Task: estimate the r2SCAN+rVV10 result for a substrate-free Hf$_{0.5}$Zr$_{0.5}$O$_{2}$ film 6 cation layers thick, cut parallel to the (001) plane of the tetragonal P42/nmc crystal (indices based on a 3.6 × 3.6 × 5.2 Å unit cell, layered Hf/Zr ordering, bare surfaces) (remark: not checked against measurements).
Answer: effective co-ordination number of cation layer 1, counting inwards from each face and averaging the two 4.7, effective co-ordination number of cation layer 2, counting inwards from each face and averaging the two 5.8 and effective co-ordination number of cation layer 3, counting inwards from each face and averaging the two 6.2